First-principles data

DFT (PBE) run on fcc Ir in Fm-3m finished: electronic density of states near the Fermi level (within about 0.2 eV) = 0.975 states/eV per atom, mean Fermi speed = 7.502 10⁵ m/s, G_H = 221.6 GPa, E_VRH = 548.7 GPa, c11 = 587.1 GPa, c12 = 230.3 GPa; vs expt.: shear modulus 210 GPa (fcc), Young's modulus 530 GPa (fcc, approximate), C11 600 GPa (single crystal, 294 K), C12 242 GPa (single crystal, 300 K)
DFT (PBEsol) run on Fe4Ni3 intermetallic in Immm, orthorhombic finished: electronic density of states near the Fermi level (within about 0.2 eV) = 0.733 states/eV per atom, spin polarization near E_F = -40.15 %, highest spin moment of any atom = 2.552 Bohr magnetons
DFT (PBE) run on cubic SrRuO3 in Pm-3m, at 5 GPa finished: electronic density of states near the Fermi level (within about 0.2 eV) = 0.495 states/eV per atom, spin polarization near E_F = 2.17 %, highest spin moment of any atom = 1.141 Bohr magnetons; vs expt.: SrRuO3 (perovskite, Pnma) at ambient pressure: ordered moment 1.4 μB (for Ru, neutron diffraction)
DFT (PBEsol) run on PtRuGeSi in Pm, monoclinic, same cell size and shape as PtNiGeSi finished: electronic density of states near the Fermi level (within about 0.2 eV) = 0.568 states/eV per atom
r2SCAN+rVV10 run on Cr2OTeCl2 in Pmm2, orthorhombic finished: electronic density of states near the Fermi level (within about 0.2 eV) = 0.491 states/eV per atom, spin polarization near E_F = 91.31 %, highest spin moment of any atom = 3.724 Bohr magnetons
LAK run on ThNi2Ge2 in I4/mmm, +1.5% biaxial strain in the (001) plane, other dimensions held finished: electronic density of states near the Fermi level (within about 0.2 eV) = 0.526 states/eV per atom
r2SCAN meta-GGA run on B33 ZrNi in Cmcm, orthorhombic, -2.4% (001) biaxial strain, out-of-plane dimension fixed finished: electronic density of states near the Fermi level (within about 0.2 eV) = 0.550 states/eV per atom, mean Fermi speed = 3.526 10⁵ m/s, energy difference ΔE with respect to the unstrained lattice = 19.96 meV atom⁻¹, average in-plane stress (tensile positive) = -8.281 GPa
DFT-LDA run on Ti2PN in P4/mmm, tetragonal, under 12 GPa pressure finished: electronic density of states near the Fermi level (within about 0.2 eV) = 0.528 states/eV per atom, mean Fermi speed = 5.459 10⁵ m/s